PBEsol on rescaled r2SCAN geometries predicts that a freestanding 0.64 nm (110) film of IrAl (Pm-3m) (3 atomic layers, 300 K, current along [001]) (remark: not checked against measurements) has a ballistic conductance per width (Fermi level shifted by -0.2 eV) of 8.73 G₀/nm, a ballistic conductance per width (Fermi level shifted by -0.1 eV) of 8.99 G₀/nm, a ballistic conductance per width (Fermi level shifted by +0.1 eV) of 8.44 G₀/nm and a ballistic conductance per width (Fermi level shifted by +0.2 eV) of 7.96 G₀/nm.

ωB97M-V without VV10//ωB97X-D3(BJ) gives gaseous Sb(SH) (name: (sulfanyl)antimony) (remark: not checked against measurements) a mean static electronic polarizability of 9.96 Å³.

transition-state theory on ωB97M-V//PBE0-D3(BJ) predicts that the gas-phase reaction Se(NEt2)2 → SeH(NEt2) + EtN=CHMe (remark: not checked against measurements; unsure, as CCSD(T) disagrees) has a log10 of the high-pressure rate constant in s⁻¹ (200 °C) of -11.0, a log10 of the high-pressure rate constant in s⁻¹ (300 °C) of -6.7 and a log10 of the high-pressure rate constant in s⁻¹ (400 °C) of -3.7.

transition-state theory on r2SCAN+rVV10 gives the reaction O-H* + MoO2Cl2 → O-MoO2Cl* + HCl at a full inhibitor layer of aniline (bound by aniline + OH* → C6H6N* + H2O; 2.7 per nm²), less one molecule per cell, on amorphous MoO3, OH coverage 4.1 nm⁻² (native MoOx model) (1.46 nm² cell, gas at 10 Pa) (remark: not checked against measurements; a structure isn't fully relaxed; from a constrained structure, not a true saddle; one patch of a glass that a learned potential made; with estimated vibrations) a log10 of the net rate per site in s⁻¹, ignoring competing reactions (250 °C) of 1.7, a log10 of the net rate per site in s⁻¹, ignoring competing reactions (400 °C) of 1.3 and a log10 of the net rate per site in s⁻¹, ignoring competing reactions (550 °C) of 1.0.

HSE06 on r2SCAN geometries predicts that an extra Cu atom in amorphous Ta3N5 (charge +2, Fermi level at mid-gap, mean over cells' lowest sites) (remark: not checked against measurements; a learned potential made the glass) has a solution energy (against a free Cu atom) of -3.47 eV.

r2SCAN-D4//ωB97X-D3(BJ) predicts that the dissociation of gaseous LaCl2(NCO) into LaCl2 and NCO (remark: not checked against measurements) has a bond dissociation energy at 0 K of 5.08 eV.

rev-vdW-DF2 predicts that the reaction H2* → 2 H* on Ru(0001) precovered with 2.5 chd per nm² (1.59 nm² cell, chd: 1,3-cyclohexadiene) (remark: not checked against measurements; an adsorbed state may be short-lived) has a reaction energy (each species adsorbed separately) of -0.73 eV.

transition-state theory on optB88-vdW//r2SCAN+rVV10 predicts that the reaction [C2H5O]* + Hf(NMe2)4 → NMe2* + [C2H5O]Hf(NMe2)3 (Hf(NMe2)4 = tetrakis(dimethylamido)hafnium) at a full inhibitor layer of ethanol (bound by EtOH → C2H5O* + ½ H2; 4.7 per nm²), less one molecule per cell, on clean copper (111) surface (1.48 nm² cell, gas at 10 Pa) (remark: not checked against measurements; from a constrained structure, not a true saddle; the top may be a constrained point on the way into the layer; with estimated vibrations) has a Arrhenius activation energy of the reaction from the adsorbed state (250 °C) of 0.57 eV, a log10 of the rate constant of the reaction from the adsorbed state in s⁻¹ (250 °C) of 7.6 and a log10 of the reaction probability per collision (250 °C) of -6.2.

scalar-relativistic r2SCAN predicts that an isolated pair of neutral Be and Bi atoms (lowest electronic state found) has a highest occupied orbital energy (0.45 Å apart) of -3.04 eV, a highest occupied orbital energy (0.5 Å apart) of -4.20 eV, a highest occupied orbital energy (0.6 Å apart) of -6.92 eV, a highest occupied orbital energy (0.7 Å apart) of -6.24 eV, a highest occupied orbital energy (0.8 Å apart) of -6.39 eV and a highest occupied orbital energy (0.9 Å apart) of -6.40 eV.

HSE06 predicts that substitutional cobalt on the aluminum site in alpha-alumina (remark: less sure for a partly filled d or f shell; the host's gap may be too narrow; this method missed its lab check) has a transition level above valence band (+1/0) of 1.11 eV, a transition level below conduction band (+1/0) of 7.00 eV, a transition level above valence band (0/-1) of 3.23 eV, a transition level below conduction band (0/-1) of 4.88 eV, a transition level above valence band (-1/-2) of 6.84 eV and a transition level below conduction band (-1/-2) of 1.27 eV.

HSE06 ΔSCF on r2SCAN+rVV10 geometries gives an F atom (bonded to Hf of the surface) of reacted ClF3 (split into ClF (on O) and 2 × F (on Hf)) on bare monoclinic HfO2(-111) (coverage 0.76 per nm²) (remark: its lab check passed, but had no case like this; other products may be lower) a core-level F 1s binding energy (from the vacuum level of the adsorbate-free surface, calibrated to one measured line) of 689.71 eV.

RPBE//r2SCAN+rVV10 predicts that the etch step (*Ge)SiH3 + H(g) → *Ge• + SiH4(g) (H• breaking the last Si-Ge back bond, from the Si side; once the site has reacted with 2 H2) on Si0.5Ge0.5(100)-(2×1), with one H on each dimer atom (at a site where one Si atom starts bonded to H at 1.48, H at 1.48, H at 1.49, Ge at 2.39 Å, 1.22 nm² cell) (remark: not checked against measurements; its electronic state is in doubt; one random arrangement of the alloy) has a reaction energy (from the separated reactants to the separated products) of -2.14 eV, a reaction energy (from the separated reactants to the adsorbed products, before desorption) of -1.96 eV and a desorption energy of the gaseous product of -0.18 eV.

r2SCAN gives SrPb (Cmcm) (r2SCAN structure, axes c < a < b) a mean Fermi velocity of 6.27 ×10⁵ m/s.

r2SCAN gives the 21 non-hydroxyl O atoms (those within 4 Å of the defect) at an O vacancy holding two H (charge +2; as one H on metal and a hydroxyl; the missing O was bonded to 3 Ga; nearest metals Ga at 1.8 Å, Ga at 1.8 Å, Ga at 2.6 Å, Ga at 3.1 Å and Ga at 3.5 Å) in a-Ga2O3 (remark: not checked against measurements; a learned potential made the glass; without the cell's charged background, about 0.2 eV higher per unit of positive charge) a mean initial-state O 1s binding-energy shift (relative to the same atoms without the defect) of 0.28 eV.

PBEsol ΔSCF on r2SCAN+rVV10 geometries predicts that an O atom (in C6H15O3Ti; bonded to C and Ti) of the adsorbed product of the step O-Ti(OiPr)3* + H2O → O-Ti(OH)(OiPr)2* + iPrOH (earlier: Ti(OiPr)4 binds at O-H and loses OiPr as iPrOH) on hydroxylated anatase TiO2(001) surface (4.7 terminal OH/nm²) (coverage 0.78 per nm²) (remark: its lab check passed, but had no case like this; the real surface's full reconstruction is left out; the product may have lower forms) has a core-level O 1s binding energy (from the vacuum level of the adsorbate-free surface, calibrated to one measured line) of 536.69 eV and a core-level O 1s binding-energy shift (relative to the substrate's own line) of 1.01 eV.

r2SCAN-D4/SMD//B3LYP-D4 gives the Si-Br cleavage reaction between the HF2⁻ anion and halogen-etched silicon in aqueous media (cluster model: Si(SiH3)3-Br) (3 further explicit waters, etchant at 1 mol/L, associative path) (remark: this method missed its lab check) a Gibbs energy of the intermediate relative to the separated reactants (adduct, 25 °C) of -15.1 kJ/mol and a Gibbs energy of the product complex relative to the separated reactants (25 °C) of -28.1 kJ/mol.